{"compound": "orthorhombic KNi2Sb2P2(1 0 0)", "space_group": "Immm", "system": "15.7 Å film", "method": "r²SCAN", "surface energy [J/m2]": 0.85}
{"compound": "La3Rh4Ga2", "space_group": "C2/m", "system": "(010) surface, 4.2 Å film", "method": "HSE", "calculated band gap [eV]": 0.00}
{"compound": "tetragonal Sr-Pd-Ag compound Sr2PdAg", "space_group": "P4/mmm", "method": "PET-OMAD-S (machine-learned potential)", "shear modulus (Hill average) [GPa]": 19.27, "Young's modulus (Hill average) [GPa]": 49.64, "elastic constant C11 [GPa]": 65.46, "elastic constant C12 [GPa]": 26.43, "elastic constant C13 [GPa]": 26.02, "elastic constant C33 [GPa]": 63.63}
{"compound": "cubic barium ytterbium rhenium oxide (Ba2YbReO6)", "space_group": "Fm-3m", "system": "neutral Yb vacancy defect, 40-atom cell, from the pure elements", "method": "revTPSS", "remark": "doubtful: it includes the strain energy of another functional's geometry", "formation energy [eV]": 5.78}